With EV93, we obtain for the (11-20) surface of SrAgP [#194] (8.7 Å slab) a calculated band gap Eg of 0.46 eV.
With HSE12s, we obtain for Na2BaSiSe4 [#121] a calculated band gap Eg of 3.16 eV.
Calculations on the (001) surface of TaCo2B4 [Immm] (6.2 Å film) with r2SCAN meta-GGA yield a calculated band gap Eg of 0.00 eV.
With DFT-LDA, we obtain for TaSnS4 [#12] a calculated band gap Eg of 0.00 eV.
Calculations on BaV2O6 [#12] with HISS yield a calculated band gap Eg of 5.19 eV.
With HSE06 hybrid DFT, we obtain for the (0001) surface of NiSn3 [P63/m] (7.9 Å film) a calculated band gap Eg of 0.00 eV.
Calculations on the (100) surface of YTaO4 [#31] (5.3 Å slab) with HSE06 hybrid DFT yield a calculated band gap Eg of 4.80 eV. Experiment gives bulk YTaO4 (phase not stated) an optical gap of 5.1 eV (absorbance spectrum).
With HISS, we obtain for ScZnIn [#186] a calculated band gap Eg of 0.00 eV.
Calculations on the (100) surface of Ti2TaGe2 [#127] (6.8 Å slab) with HSE03+SOC yield a calculated band gap Eg of 0.00 eV.
Calculations on Ba4Bi2S [C2/m] with HSE06 hybrid DFT yield a calculated band gap Eg of 0.81 eV.
Calculations on BiSb3As4Se4 [#8] with HSE06+D3(BJ) yield a calculated band gap Eg of 0.00 eV.
Calculations on Sb4As2Se3 [C2/m] with HSE06 hybrid DFT yield a calculated band gap Eg of 0.00 eV.